Simulation summary

Ag<sub>3</sub>Au<sub>5</sub>Al<sub>6</sub> (Amm2) / r2SCAN / E<sub>f</sub> -0.26 eV per atom